DFT results

transition state for conversion of Ta(CH3)3Cl2 and HCOOH into Ta(HCOO)(CH3)3Cl and HCl by homogeneous vapor-phase protonolysis, on the S = 0 spin surface by ωB97X-D3(BJ) -> r_H–Cl (forming bond) 1.42 Å, MBO(H···Cl) for the bond being formed 0.69
first-order saddle point on the gas-phase ligand-exchange pathway from AlF3 + SiCl(CH3)3 to AlClF2 + SiF(CH3)3, on the S = 0 spin surface by ωB97X-D3(BJ) -> d(Al–F) of the breaking bond 1.75 Å, MBO(Al–F) for the breaking bond 0.71, d(Si–Cl) of the breaking bond 2.58 Å, MBO(Si–Cl) for the breaking bond 0.43, r_Al–Cl (forming bond) 2.18 Å, MBO(Al···Cl) for the bond being formed 0.81